According to r2SCAN+rVV10, S₅SeV₃ (Cm) has a volume of 17.5 Å³/atom.
At the RPA@r2SCAN level, IrMoPtW (Pmmm) shows a formation energy of -0.29 eV/atom.
At the PBEsol level, KPSn (P3m1) (remark: doubtful) shows a static dielectric constant of 12.2.
According to r²SCAN, BaBrSe (Immm) (on the lattice of BaSeI) has a calculated band gap of 2.29 eV.
At the HSE06 level, Sc2TiInO (P4/mmm) shows a bulk modulus of 106 GPa.
At the r2SCAN+SOC level, ordered Zr₀.₅Ti₀.₅As (R-3m) shows a calculated band gap of 0.00 eV.
According to r²SCAN, AuCu₂PdPt (Cm) (at 10 GPa) (remark: without LO-TO splitting) has a highest zone-center phonon of 230 cm-1.
According to r2SCAN+rVV10, C₃Ge₃Si₂ (Fmm2) (remark: doubtful: it includes the strain energy of another functional's geometry) has a formation energy of 0.29 eV/atom.
At the N12-SX level, HIOSr (P6₃mc) (-3% biaxial strain in the (0001) plane) shows a calculated band gap of 4.55 eV.
At the rev-vdW-DF2 level, Al₃Ni₂ (I4/mmm) shows a formation energy of -0.52 eV/atom. In experiments on Al3Ni2 (P-3m1), the formation enthalpy is -67.5 kcal/mol, or -0.585 eV/atom (298 K).
According to r²SCAN, L12 CoNi₃ (+1.6% biaxial strain in the (001) plane) (remark: doubtful: the cells may be in different spin or electronic states, so their differences needn't come from the stated change) has a volume of 10.7 Å³/atom.
According to PBEsol, Al₃As₂BP₂ (Pmm2) has a longitudinal speed of sound in a polycrystal of 6.899 km/s, a transverse speed of sound in a polycrystal of 3.890 km/s and an elastic Debye temperature of 481.3 K.